We ran HSE06 ΔSCF on an O atom (bonded to 2 Si at 1.62 to 1.68 Å with an angle of 132°; 3.5 Å from the defect's centre; 0.8 Å into the amorphous SiO2 from the Si/SiO2 interface at the channel's upper face) at a Si dangling bond (backed by three Si) (charge -1; 0.2 Å into the Si from the Si/SiO2 interface at the channel's upper face) in a stack of Al2O3/SiO2 gate stack on Si(001) (remark: atoms' shifts narrowly missed their lab check; one small model of the interface) and found that its O 1s core-level shift (CLS) referenced to the same atom in the defect-free cell is -0.61 eV.